Calculated properties

Compound & Space group & System & Functional & Remark & Result \\
\hline
zinc-blende indium phosphide & F-43m, No. 216 & complex formed by a substitutional N impurity at the P site and a substitutional O impurity at the P site, charge +1, Cs symmetry, local vibrational mode: the 2nd highest of 6 & r2SCAN meta-GGA & the structure may be metastable in r2SCAN & share of the mode's kinetic energy (on the defect's N) 0.94; angle of the motion from a ⟨110⟩ direction (for the defect's N) 0 degrees \\
wurtzite GaN & P63mc & B on Ga's site next to B on Ga's site, charge +1, C1 symmetry, local vibrational mode: the 4th highest of 13 found about its light atoms & r2SCAN meta-GGA & further local modes may be missing & share of the mode's kinetic energy (on an N 1.65 Å from the defect's B, the lower in share of 2 such) 0.04; share of the mode's kinetic energy (on an N 1.52 Å from the defect's B, the lower in share of 2 such) 0.04; angle of the motion from the c axis (for the defect's B with the longer distance to its nearest N) 68 degrees \\
zinc-blende gallium phosphide & F-43m, No. 216 & complex formed by a substitutional N impurity at the P site and a substitutional O impurity at the P site, charge +1, Cs symmetry, local vibrational mode: the highest of 6, mainly a stretch of Ga-N & r2SCAN meta-GGA & - & share of the mode's kinetic energy (on the defect's N) 0.91; share of the mode's kinetic energy (on a Ga 1.96 Å from the defect's N) 0.07; angle of the motion from a ⟨111⟩ direction (for the defect's N) 19 degrees \\
tetragonal germanium dioxide & - & complex formed by a substitutional Si impurity at the Ge site and an interstitial H atom, charge +1, Cs symmetry, local vibrational mode: the 4th highest of 4, mostly of atoms other than the defect's H and Si & r2SCAN meta-GGA & may lie within the host's longitudinal optical band & share of the mode's kinetic energy (on an O 1.72 Å from the defect's Si) 0.55; share of the mode's kinetic energy (on a nearby O) 0.15; share of the mode's kinetic energy (on the defect's Si) 0.06 \\